Q: What does GGA-PBE give for a neutral As-site vacancy in Ga3AsSb2 [P3m1] (24-atom cell)?
A: The electronic density of states near the Fermi level (within about 0.4 eV) is 0.169 states/eV per atom.

Task: estimate the GGA-PBEsol result for a neutral Ge vacancy (site 4 of 6) in Ge3C [P3m1] (32-atom cell) (remark: doubtful).
Answer: electronic density of states near the Fermi level (within about 0.4 eV) 0.176 states/eV per atom

Q: What does PBE+D3 give for Be at the B position in Al2InBSb4 [R3m] (1 in 4)?
A: The electronic density of states near the Fermi level (within about 0.4 eV) is 0.099 states/eV per atom.

Q: What does r²SCAN give for a neutral Ti vacancy (site 1 of 4) in Hf3ZrTi4Si8 [Pm] (32-atom cell)?
A: The electronic density of states near the Fermi level (within about 0.4 eV) is 0.406 states/eV per atom.

Task: estimate the GGA-PBEsol result for Si substituting for Sb (next to 4 Cu and 8 Ni) in Ni3Cu3Sb2 [P-4m2] (12.5% Si).
Answer: electronic density of states near the Fermi level (within about 0.4 eV) 0.538 states/eV per atom

Q: What does rev-vdW-DF2 give for a neutral Pd vacancy in Pd3Zn [P63/mmc] (24-atom cell) (remark: doubtful)?
A: The electronic density of states near the Fermi level (within about 0.4 eV) is 0.787 states/eV per atom.

Q: What does TPSS give for molybdenum mononitride (MoN) [P63/mmc]?
A: The electronic density of states near the Fermi level (within about 0.4 eV) is 0.382 states/eV per atom.

Task: estimate the r²SCAN result for a neutral Se-site vacancy (3-fold site) in lacunar spinel Ta4GaSe8 (26-atom cell).
Answer: electronic density of states near the Fermi level (within about 0.4 eV) 0.320 states/eV per atom

Task: estimate the r²SCAN result for Ga2NAs [P3m1].
Answer: electronic density of states near the Fermi level (within about 0.4 eV) 0.084 states/eV per atom

Task: estimate the LAK result for RuRhCoAl3 [Amm2].
Answer: electronic density of states near the Fermi level (within about 0.4 eV) 0.243 states/eV per atom

Q: What does PBE+D3(BJ) give for WTaSSe3 [P3m1] (remark: doubtful)?
A: The electronic density of states near the Fermi level (within about 0.4 eV) is 0.358 states/eV per atom.

Task: estimate the GGA-PBEsol result for Zr substituting for Ti in TiNiSi2 [P4/mmm] (1 in 8).
Answer: electronic density of states near the Fermi level (within about 0.4 eV) 0.496 states/eV per atom

Q: What does r²SCAN give for Si2GeSn [P-6m2] (remark: doubtful)?
A: The electronic density of states near the Fermi level (within about 0.4 eV) is 0.100 states/eV per atom.

Q: What does vdW-DF-cx give for a neutral C-site vacancy in MAX-phase GaTi2C (32-atom cell)?
A: The electronic density of states near the Fermi level (within about 0.4 eV) is 0.465 states/eV per atom.

Q: What does GGA-PBEsol give for substitutional Cd in face-centered cubic aluminum (1.85% Cd) (remark: doubtful: the k-mesh, or the interpolation on it, may be too coarse)?
A: The electronic density of states near the Fermi level (within about 0.4 eV) is 0.349 states/eV per atom.

Task: estimate the DFT-LDA result for TiWSe2Te2 [P-6m2].
Answer: electronic density of states near the Fermi level (within about 0.4 eV) 0.497 states/eV per atom

Task: estimate the vdW-DF result for a nanosheet of WTaSe4.
Answer: electronic density of states near the Fermi level (within about 0.4 eV) 0.478 states/eV per atom

Q: What does GGA-PBEsol give for a neutral Mg-on-Mn antisite (site 2 of 2) in MgMn4O8 [R-3m] (26-atom cell) (remark: doubtful)?
A: The electronic density of states near the Fermi level (within about 0.4 eV) is 0.230 states/eV per atom and the spin polarisation in the vicinity of the Fermi level is -96.33 %.

Task: estimate the r2SCAN+rVV10 result for Al substituting for Si (site 2 of 7) in Si7C6Ge [Cm] (14.3% Al) (remark: doubtful).
Answer: electronic density of states near the Fermi level (within about 0.4 eV) 0.102 states/eV per atom

Q: What does DFT-LDA give for rock-salt LaSe [Fm-3m]?
A: The electronic density of states near the Fermi level (within about 0.4 eV) is 0.579 states/eV per atom.

Task: estimate the WC result for a neutral Si-site vacancy (site 5 of 5) in silicon carbide (SiC) [Cm] (30-atom cell) (remark: doubtful).
Answer: electronic density of states near the Fermi level (within about 0.4 eV) 0.084 states/eV per atom

Task: estimate the GGA-PBE result for neutral interstitial N in C54 titanium disilicide (under -3% of biaxial strain in the (010) plane, 36-atom cell).
Answer: electronic density of states near the Fermi level (within about 0.4 eV) 0.339 states/eV per atom

Task: estimate the rev-vdW-DF2 result for ZrTiSe3Te [Pm].
Answer: electronic density of states near the Fermi level (within about 0.4 eV) 0.378 states/eV per atom

Q: What does r²SCAN give for neutral interstitial C in TaTiCN [R3m] (28-atom cell)?
A: The electronic density of states near the Fermi level (within about 0.4 eV) is 0.327 states/eV per atom.

Q: What does GGA-PBEsol give for Al substituting for Zn in Zr2PtZn [P4mm] (25% Al)?
A: The electronic density of states near the Fermi level (within about 0.4 eV) is 0.597 states/eV per atom.

Task: estimate the r²SCAN result for a neutral Ag-site vacancy in Al6Ag [C2/m] (28-atom cell).
Answer: electronic density of states near the Fermi level (within about 0.4 eV) 0.389 states/eV per atom

Q: What does GGA-PBE give for HfZr2N3 [P21/m]?
A: The electronic density of states near the Fermi level (within about 0.4 eV) is 0.312 states/eV per atom.

Task: estimate the r²SCAN result for Ag substituting for Pd (next to 4 Pd and 8 Ti) in Ti2Pd3 [Cmcm] (16.7% Ag).
Answer: electronic density of states near the Fermi level (within about 0.4 eV) 0.769 states/eV per atom

Task: estimate the GGA-PBEsol result for Bi at the Nb position in OsNbLi2O6 [R-3] (1 in 4).
Answer: electronic density of states near the Fermi level (within about 0.4 eV) 0.457 states/eV per atom and spin polarisation in the vicinity of the Fermi level 6.51 %

Task: estimate the PW91 result for ordered YHfZr1.5Ti0.5 [Fmm2].
Answer: electronic density of states near the Fermi level (within about 0.4 eV) 1.175 states/eV per atom

Q: What does GGA-PBEsol give for Co3Al8 [C2/m]?
A: The electronic density of states near the Fermi level (within about 0.4 eV) is 0.412 states/eV per atom.

Q: What does GGA-PBEsol give for a neutral N vacancy (site 4 of 4) in TiMoN2 [P3m1] (32-atom cell)?
A: The electronic density of states near the Fermi level (within about 0.4 eV) is 0.539 states/eV per atom.